First-principles data

crystal & symmetry & method & B_RPA [GPa] \\
\hline
tetragonal In₂TeS₂ & I4₁md & the RPA on the bulk modulus (on r2SCAN's orbitals) & 19.9 \\